Computed values

1. B3PN2 (Imm2, orthorhombic): HSE06@PBE computed band gap 1.53 eV
2. TaWSi (P3m1, trigonal): vdW-DF-cx computed band gap 0.00 eV
3. 2H-aluminum nitride, +1% biaxial strain in (0001), no Poisson relaxation: GW (G0W0 from PBE) computed band gap 5.52 eV [experiment: unstrained AlN (2H, P63mc): band gap 6.2 eV (300 K)]
4. Be2TeS (P-4m2): rSCAN computed band gap 2.02 eV